crystal; case; method; remark; result
CCHCHCCHC* dissociation into CHCCHCHC* and C* on Rh(111); -; rev-vdW-DF2; -; "C–C distance at the transition state (breaking bond) 2.15 Å; abs(ν_imag) at the TS, rigid slab 275 cm^-1; net Bader charge of the adsorbate at the transition state -0.73 e; ZPE correction to the forward barrier -0.05 eV"
aqueous-phase conversion of [Fe(H2O)6]³⁺ to [Fe(C3H5O3)(H2O)4]²⁺ by uptake of C3H5O3⁻ and loss of 2 H2O; ligand, in any protonation state: L-lactate; ωB97M-V/C-PCM//B3LYP-D4 with no outer waters; the same calculation in ωB97M-V/SMD missed its lab check; common logarithm of the equilibrium binding constant at 25 °C 24.1
gas-phase reaction Al(EtCp)Cl2 → AlHCl2 + cyclo[C(CHCH3)CHCHCHCH]; -; RPBE//PBE0-D3(BJ); not checked against measurements; enthalpy change for the reaction at 298 K 124.5 kJ/mol
amorphous-phase InGaZnO4; In atom (bonded to 5 O at 2.06 to 2.26 Å), undefected host, quenched structure no. 8; HSE06 on r2SCAN geometries; "such values missed their lab check, which had only other elements; a learned potential made the glass"; C_Q(¹¹⁵In) -238 MHz